Formula; Symmetry; System; Method; Mean density of states in a window of roughly ±0.4 eV centred on EF [states/eV per atom]
D019 Ir₃Mo; -; Cr on the Mo site (Cr_Mo), 1/6 substitution; TASK; 0.624
Al₃AsN₂; P3m1, no. 156; -; HSE06; 0.067
FrGaP; Immm, no. 71; Si on the P site (Si_P), doped with 25% silicon; SCAN+rVV10; 0.302
Au₈CaNi₄; C2/m, no. 12; Cu on the Au site (Cu_Au) (14-fold site), 1/16 substitution; r2SCAN+SOC; 0.729